DFT results

Calculations on N(O)–Si(Hf) in monoclinic hafnia (in its lowest form at each charge) with r2SCAN (remark: not checked against measurements) yield an ε(3+/2+) − E_v of 1.22 eV, a pressure derivative of the (+3/+2) level position above the valence-band maximum of 27 meV/GPa and a pressure coefficient of the (+3/+2) transition level relative to the conduction band, as depth below the CBM of -22 meV/GPa.